SrPtF6 (Fm-3m, #225), ε_biax = +1.5% in the (001) plane
functional: r2SCAN
strain energy: 3.011 meV/atom
average in-plane stress (σxx + σyy)/2 (tensile > 0): 1.959 GPa